gaseous AlCp (name: (cyclopentadienyl)aluminium) was studied in ωB97X-D3(BJ), where its energy of zero-point vibrations equals 2.301 eV. gaseous GaH(OtBu) (name: (tert-butoxo)hydridogallium) was studied in ωB97X-D3(BJ), where its energy of zero-point vibrations equals 3.585 eV.